Simulation summary

α-Ga<sub>2</sub>O<sub>3</sub> (R-3c) doped with Si on 1.56% of the Ga sites (6.5×10²⁰ cm⁻³), periodic neutral impurities, r2SCAN lattice of the undoped host, spin-orbit coupling neglected
functional: r²SCAN
remark: not checked against measurements
impurity potential seen by electrons 1.04 eV from E<sub>C</sub> at a crystal momentum transfer of 0.59 Å⁻¹ (rms matrix element × V<sub>cell</sub>): 12 eV Å³

MgZnO2 (Pmc21) with H on 1.56% of the O sites (6.6×10²⁰ cm⁻³), ordered alloy, periodic array of neutral dopants, site beside 2 Mg and 2 Zn, at the undoped r2SCAN lattice, site symmetry m, no spin-orbit coupling
functional: TASK on r²SCAN geometries
remark: not checked against measurements; another form is close in energy, and other methods may prefer it
impurity potential seen by electrons 0.78 eV from E<sub>C</sub> at a crystal momentum transfer of 0.56 Å⁻¹ (rms matrix element × V<sub>cell</sub>): 120 eV Å³

2H-MoSe2 (P63/mmc) with O on 1% of the Se sites (3.2×10²⁰ cm⁻³), bulk layered crystal, periodic array of neutral dopants, at the undoped r2SCAN+rVV10 lattice, no spin-orbit coupling
functional: TASK on r²SCAN+rVV10 geometries
remark: not checked against measurements
impurity potential seen by electrons 0.00 eV from E<sub>C</sub> at a crystal momentum transfer of 0.76 Å⁻¹ (rms matrix element × V<sub>cell</sub>): 19 eV Å³

InAs (F-43m) with N on 6.25% of the As sites (1.1×10²¹ cm⁻³), periodic array of neutral dopants, at the undoped r2SCAN+rVV10 lattice, no spin-orbit coupling
functional: HSE06 on r²SCAN geometries
remark: not checked against measurements; the doped cell's gap is inverted; the doped cell is a semimetal
impurity potential seen by electrons 1.19 eV from E<sub>C</sub> at a crystal momentum transfer of 1.03 Å⁻¹ (rms matrix element × V<sub>cell</sub>): 120 eV Å³

wurtzite-structure CdS (P6₃mc) with an Al concentration of 1.2×10²¹ cm⁻³, i.e. 6.25% of the Cd replaced, periodic impurity array (q = 0), undoped r2SCAN+rVV10 latt. params., w/o SOC
functional: r²SCAN
remark: not checked against measurements
impurity potential seen by electrons 0.85 eV from E<sub>C</sub> at a crystal momentum transfer of 0.47 Å⁻¹ (rms matrix element × V<sub>cell</sub>): 67 eV Å³

F-43m AlP containing 7.6×10²⁰ cm⁻³ of Se_P defects (3.12% of P sites), periodic neutral impurities, r2SCAN lattice of the undoped host, spin-orbit coupling neglected
functional: TASK on r²SCAN geometries
remark: not checked against measurements
impurity potential seen by electrons 0.00 eV from E<sub>C</sub> at a crystal momentum transfer of 1.15 Å⁻¹ (rms matrix element × V<sub>cell</sub>): 85 eV Å³

GaP (F-43m) with O on 3.12% of the P sites (7.7×10²⁰ cm⁻³), periodic array of neutral dopants, at the undoped r2SCAN lattice, no spin-orbit coupling
functional: TASK on r²SCAN geometries
remark: not checked against measurements
impurity potential seen by electrons 0.03 eV from E<sub>C</sub> at a crystal momentum transfer of 1.15 Å⁻¹ (rms matrix element × V<sub>cell</sub>): 28 eV Å³

Zn<sub>2</sub>SnO<sub>4</sub> (P<sub>4122</sub>) with Si/(Si+Sn) = 6.25% (7.7×10²⁰ cm⁻³), periodic neutral impurities, r2SCAN lattice of the undoped host, spin-orbit coupling neglected
functional: TASK on r²SCAN geometries
remark: not checked against measurements
impurity potential seen by electrons 1.11 eV from E<sub>C</sub> at a crystal momentum transfer of 0.63 Å⁻¹ (rms matrix element × V<sub>cell</sub>): 48 eV Å³

antimony-doped anatase TiO<sub>2</sub> (I41/amd), 1.56% Ti-site substitution, 4.6×10²⁰ cm⁻³, periodic neutral impurities, r2SCAN lattice of the undoped host, spin-orbit coupling neglected
functional: TASK on r²SCAN geometries
remark: not checked against measurements
impurity potential seen by electrons 0.12 eV from E<sub>C</sub> at a crystal momentum transfer of 0.66 Å⁻¹ (rms matrix element × V<sub>cell</sub>): 35 eV Å³

MgZnO<sub>2</sub>, Pmc2₁ phase, with 12.5% of Zn replaced by Ga (2.6 × 10^21 cm^-3), ordered alloy, neutral dopants in a periodic supercell, undoped r2SCAN lattice parameters, without SOC
functional: TASK on r²SCAN geometries
remark: not checked against measurements
impurity potential seen by electrons 1.88 eV from E<sub>C</sub> at a crystal momentum transfer of 0.96 Å⁻¹ (rms matrix element × V<sub>cell</sub>): 29 eV Å³

monoclinic Ga<sub>2</sub>O<sub>3</sub> (β phase, C2/m) with a substitutional Se density of 6.3×10²⁰/cm³ (1.11% of the O lattice sites), neutral dopants in periodic images, 3 Ga neighbours, 1 tetrahedral, cell of undoped host at r2SCAN, no SOC
functional: TASK on r²SCAN geometries
remark: not checked against measurements
impurity potential seen by electrons 0.92 eV from E<sub>C</sub> at a crystal momentum transfer of 0.56 Å⁻¹ (rms matrix element × V<sub>cell</sub>): 22 eV Å³

Hf-substituted ZnO (P63mc, Zn-site dopant fraction 6.25%, dopant concentration 2.6×10²¹ cm⁻³), ordered doping, neutral 3m-symmetry centers, lattice parameters constrained to undoped r2SCAN values, excluding spin-orbit coupling
functional: TASK on r²SCAN geometries
remark: not checked against measurements; another form is close in energy, and other methods may prefer it
impurity potential seen by electrons 1.05 eV from E<sub>C</sub> at a crystal momentum transfer of 0.60 Å⁻¹ (rms matrix element × V<sub>cell</sub>): 49 eV Å³